Computed values

[HSE06 hybrid DFT] Ag8Se6S [Pm-3]: theoretical band gap = 0.8 eV
[r2SCAN meta-GGA] Ca3Pt8Ge [R3m]: absorption of a small sphere in water (400 to 700 nm) = 15 μm²/μm³, absorption of a small sphere in water (700 to 1350 nm) = 5.8 μm²/μm³
[r2SCAN meta-GGA] HfPdAgIn [F-43m]: absorption of a small sphere in water (400 to 700 nm) = 16 μm²/μm³, absorption of a small sphere in water (700 to 1350 nm) = 5.2 μm²/μm³
[r2SCAN meta-GGA] La2Ir3AuSn4 [P-4m2]: reflectance (450 nm) = 41 %, reflectance (550 nm) = 45 %, reflectance (633 nm) = 48 %, reflectance (650 nm) = 48 %
[HSE06 hybrid DFT] C8H5NiS5 [P21]: theoretical band gap = 1.4 eV
[r2SCAN+rVV10] C10H10MnN8O6 [P-1]: energy above hull = 162 meV/atom, cohesive energy = 5.01 eV/atom, density = 1.92 g/cm³
[HSE06 hybrid DFT] RbPaGeO5 [C2/c]: theoretical band gap = 5.2 eV
[r2SCAN meta-GGA] Ag2Al5 [R-3m]: plasma frequency = 7.82 eV, rms Fermi velocity = 10.5 ×10⁵ m/s, resistivity times mean free path = 9.18 ×10⁻¹⁶ Ω m², lowest plasma frequency = 7.55 eV, highest plasma frequency = 7.95 eV, resistivity times mean free path along best axis = 8.86 ×10⁻¹⁶ Ω m²
[r2SCAN shifted to the HSE06 gap] MgZn2S3 [Cmc21]: refractive index at 589 nm (along a) = 2.24, refractive index at 589 nm (along b) = 2.24, refractive index at 589 nm (along c) = 2.26
[r2SCAN meta-GGA] Ca2IrPtZn [Imm2]: resistivity times mean free path along worst axis = 28.6 ×10⁻¹⁶ Ω m²
[r2SCAN meta-GGA] TiFe3Si2 [P-3m1]: energy above hull = 7 meV/atom, cohesive energy = 5.11 eV/atom, density = 6.91 g/cm³
[r2SCAN meta-GGA] Ti4Co5Ga [P4/mmm]: reflectance (450 nm) = 54 %, reflectance (550 nm) = 51 %, reflectance (633 nm) = 49 %, reflectance (650 nm) = 50 %
[r2SCAN+U+rVV10 shifted to the HSE06 gap] Cs2NaVBr6 [Fm-3m]: refractive index at long wavelengths = 1.85, electronic permittivity = 3.41, refractive index at 589 nm = 1.91, onset of direct absorption at 1 per μm = 2.70 eV, theoretical onset above band gap = 0.06 eV, onset of direct absorption at 10 per μm = 4.41 eV
[r2SCAN meta-GGA] AgZrGe2O7 [C2]: gap slope with pressure = 7.7 meV/GPa, theoretical gap slope with log volume = -1.05 eV, theoretical least direct gap slope with log volume = -1.52 eV, log moment slope with log volume = -0.04, hydrostatic bulk modulus = 137 GPa
[r2SCAN+rVV10] Y5Zn2Te2 [Cmcm]: states at Fermi level with spin-orbit coupling = 0.67 per eV per atom
[r2SCAN meta-GGA] Pd6ZnAl [P4/mmm]: interband ε2 (3 eV) = 11, interband ε2 (5 eV) = 5.6
[r2SCAN+rVV10] Ba2FePaS5 [Cmc21]: electrons per atom (filled shells, Ba 5p) = 6.0, band centre from the valence band top (filled shells, Ba 5p) = -13.12 eV, electrons per atom (filled shells, Fe 3d) = 6.5, band centre from the valence band top (filled shells, Fe 3d) = -2.84 eV, electrons per atom (filled shells, Pa 6d) = 2.8, electrons per atom (filled shells, Pa 5f) = 1.7
[r2SCAN meta-GGA] Ca2Pt8P [Amm2]: unscreened plasma energy of free electrons = 3.75 eV, least unscreened plasma energy over polarisations = 2.68 eV, plasmonic quality −ε1/ε2 at 633 nm = 0.33, sunlight absorbed by an opaque piece = 36 %, daylight through a 10 nm film = 22 %, width of hyperbolic range = 0.00 eV
[r2SCAN+rVV10] LiAgCu2Br4 [I-42m]: mean Bader charge (Li) = 0.89 e, mean Bader charge (Ag) = 0.47 e, mean Bader charge (Cu) = 0.54 e, mean Bader charge (Br) = -0.61 e
[r2SCAN meta-GGA] Ca2P2O7 [P21/c]: mean Bader charge (Ca) = 1.67 e, mean Bader charge (P) = 3.87 e, mean Bader charge (O) = -1.59 e
[r2SCAN meta-GGA] Sr2LuReO6 [P21/c]: largest spin moment within a sphere = 0.87 μB, best other order less best altermagnet = -44 meV per magnetic atom
[r2SCAN meta-GGA] Y6Ag5Sn [Immm]: electrons per atom (filled shells, Y 4d) = 2.1, band centre from the Fermi level (filled shells, Y 4d) = -2.01 eV, electrons per atom (filled shells, Ag 4d) = 9.7, band centre from the Fermi level (filled shells, Ag 4d) = -5.20 eV, electrons per atom (filled shells, Sn 5s) = 1.4, band centre from the Fermi level (filled shells, Sn 5s) = -7.82 eV
[r2SCAN+rVV10] K3Sm2HoTe6 [C2/m] (remark: 4f levels left out): theoretical band gap = 1.5 eV
[r2SCAN+rVV10] C14H6CaCuN2O8 [P21/c]: volume = 10 Å³/atom